Compound	Symmetry	System	Functional	Work function [eV]
O$_{4}$WY (0 1 0)	Cmmm	13.8-Å-thick slab	DFT-HSE06	3.84